Al2InB3SbAs5 (space group Cm, No. 8) by DFT (PBEsol) => mixing enthalpy with respect to Cm Al2InB3Sb6 and Cm Al2InB3As6 -36.38 meV/atom